{"compound": "CoFeF6", "space_group": "P-1", "method": "r2SCAN+U", "conduction-band effective mass [m0]": 21.00}
{"compound": "Ba2Mo3O10", "space_group": "C2/m, no. 12", "method": "r2SCAN+U", "elastic constant C46 [GPa]": -0.2}
{"compound": "K2InCl3", "space_group": "Pmmn, no. 59", "method": "r2SCAN+rVV10", "VBM-referenced center of mass of the occupied Cl 3p partial DOS [eV]": -2.71}
{"compound": "Co2Ir", "space_group": "C2/m, no. 12", "method": "r2SCAN meta-GGA", "formation energy [eV per atom]": 0.02}